InGaZnO4 (amorphous), Zn atom (bonded to 5 O; 3.68 Å from the defect) at interstitial H (charge -1; as H on metal; nearest metals Zn at 1.7 Å, Zn at 1.8 Å, In at 2.2 Å, Zn at 2.5 Å and In at 3.2 Å)
functional: LAK on r²SCAN geometries
remark: such values missed their lab check; a learned potential made the glass; usually not the lowest form at this charge
⁶⁷Zn NMR quadrupolar coupling parameter C_Q: -18.2 MHz